- Si(100)-(2×1), with one OH and one H on each dimer, and every OH on the same side of the row, band of the antisymmetric Hf-Cl stretch of Cl bonded to Hf (one mode per cell) at the reacting site after the step O-H* + HfCl4 → O-HfCl3* + HCl, 1.2 nm² cell: r²SCAN+rVV10 (remark: the product may have lower forms; less sure, as it couples to atoms that were held) contribution of the assigned motion to the band 77 %
- low-cristobalite SiO2(101) (single-silanol coverage: 4.9 nm⁻²), band of the skeletal bend at CH bonded to two C and Hf (the lower in wavenumber of 2 such; 2 modes per cell) at the reacting site after the step O-H* + Hf(MeCp)2Me(OMe) → O-Hf(MeCp)2(OMe)* + CH4, A_cell = 1.6 nm²: r²SCAN+rVV10 (remark: the product may have lower forms) contribution of the assigned motion to the band 74 %
- bare β-Si3N4(0001), band of the Si-N stretch of N bonded to Hf and two Si (mixed with the Hf-N stretch of N bonded to Hf and two Si; skeletal bend at Si bonded to four N; one mode per cell) at the reacting site after the step Hf(NEtMe)4 → Hf(NEtMe)3* + NEtMe*, 1.5 nm² cell: r²SCAN+rVV10 (remark: the product may have lower forms; less sure, as it couples to atoms that were held) contribution of the assigned motion to the band 34 %